Simulation summary

Within G0W0@ωB97X-D3(BJ)//ωB97X-D3(BJ), gaseous SbCl2(OMe) (name: dichloro(methoxo)antimony) (remark: not checked against measurements) is found to have an ionization energy of occupied level 8, counted from the highest, degenerate levels grouped of 13.7 eV, an ionization energy of occupied level 9, counted from the highest, degenerate levels grouped of 15.5 eV, an ionization energy of occupied level 10, counted from the highest, degenerate levels grouped of 15.8 eV, an ionization energy of occupied level 11, counted from the highest, degenerate levels grouped of 15.8 eV, an ionization energy of occupied level 12, counted from the highest, degenerate levels grouped of 18.5 eV and an ionization energy of occupied level 13, counted from the highest, degenerate levels grouped of 22.6 eV. A Ga atom (bonded to 5 O; 2.42 Å from the defect) at interstitial H (charge -1; as a hydroxyl; nearest metals Ga at 2.4 Å, Ga at 2.7 Å, In at 2.8 Å, In at 3.0 Å and Ga at 3.1 Å) in amorphous phase of In-Ga-Zn-O with 1:4:1 cation stoichiometry was studied in LAK on r2SCAN geometries (remark: such values missed their lab check; a learned potential made the glass; metals trap two of the electrons, and in HSE06 such forms are almost never as stable as charge +1), where its ⁷¹Ga C_Q equals 12.7 MHz.